First-principles data

When In2O3 (Ia-3) with Ti on 3.12% of the In sites (9.5×10²⁰ cm⁻³) (periodic array of neutral dopants, site beside 6 O, at the undoped r2SCAN lattice, site symmetry 2, no spin-orbit coupling) is calculated with HSE06 on r²SCAN geometries (remark: not checked against measurements; another form is close in energy, and other methods may prefer it), the mean energy of the second-lowest Ti d level in the conduction band (above the valence band edge) is 5.29 eV, the bottom of the second-lowest Ti d level in the conduction band (above the valence band edge) is 5.27 eV, the top of the second-lowest Ti d level in the conduction band (above the valence band edge) is 5.31 eV, the filling of the second-lowest Ti d level in the conduction band is 0.0 % and the share on Ti of the second-lowest Ti d level in the conduction band is 43 %.